Pd8Fe2Mg (C2/m); r2SCAN; formation energy -0.27 eV per atom
CrIn3Li3Cl8 (C2/m); r2SCAN+U; NN Cr–Cl separation 2.43 Å; NN Li–Cl separation 2.56 Å; NN In–Cl separation 3.12 Å
InCu3O6 (Cmmm); r2SCAN; NN Cu–O separation 1.81 Å; NN In–O separation 2.15 Å
NpCrCaO6 (C2/c); r2SCAN; electron effective mass m* 8.10 mₑ
ordered LaSe0.25S0.75 (Pm-3m); r2SCAN+rVV10; La 5d electron count per atom (filled states) 2.1; La 4f electron count per atom (filled states) 0.2; mean energy of the filled lanthanum 4f states measured from the Fermi level -2.36 eV; Se 4p electron count per atom (filled states) 4.3; mean energy of the filled selenium 4p states measured from the Fermi level -4.56 eV; S 3p electron count per atom (filled states) 4.5
Zn2Ni7La3 (R-3m); r2SCAN; absorption cross section per particle volume (C_abs/V) for a small sphere immersed in water, 400 to 700 nm 14 μm²/μm³; absorption cross section per particle volume (C_abs/V) for a small sphere immersed in water, 700 to 1350 nm 4.0 μm²/μm³
Ta3LaO9 (C2/m); r2SCAN; electron DOS mass mde 1.3 mₑ; 300 K effective density of conduction-band states NC 3.9e+19 cm⁻³; CB1–CB2 separation 0.00 eV; hole effective mass 2.7 mₑ; DOS effective mass m*_DOS (holes) 4.8 mₑ; effective density of states in the valence band at room temperature 2.7e+20 cm⁻³
Sc8C3NS4 (R-3m); r2SCAN; B0 137 GPa
Al2CdSiO6 (C2/c); r2SCAN; Vzz at the Si nucleus -2.09 ×10²¹ V/m²; (Vxx − Vyy)/Vzz at the Si site 0.34
WS8Cl6 (P-1); r2SCAN+rVV10; single-crystal elastic constant C24 -0.6 GPa; single-crystal elastic constant C25 0.5 GPa; single-crystal elastic constant C26 -1.4 GPa; single-crystal elastic constant C34 0.3 GPa; single-crystal elastic constant C35 -0.7 GPa; single-crystal elastic constant C36 0.1 GPa
Sc2ZnTe4 (Fd-3m); r2SCAN+rVV10; real part ε1 of the complex permittivity for 633 nm light 16; optical dielectric constant (imaginary part, 633 nm) 10
In2PtRhBa (P4/nmm); r2SCAN; real part ε1 of the complex permittivity for 633 nm light -11; optical dielectric constant (imaginary part, 633 nm) 18
In3PtRhTi3 (P-6); r2SCAN; average spin moment ms per Ti site including the moments it induces 0.45 μ_B
AlScSr2O5 (Ima2); r2SCAN; electron effective mass m* 0.57 mₑ
Co7Ti2 (Fmmm); r2SCAN; avg. Bader charge (Ti) 1.43 e; avg. Bader charge (Co) -0.41 e
C30H28S2 (P-1); r2SCAN+rVV10; computed minimum direct band gap 2.81 eV